Calculated properties

Task: estimate the PBEsol on r2SCAN geometries result for Mo impurity in Cu (copper) (space group Fm3̄m) (remark: the same calculation in r2SCAN missed its lab check on differences between solutes).
Answer: equilibrium Ea for diffusion via vacancies, from the ground-state site 2.14 eV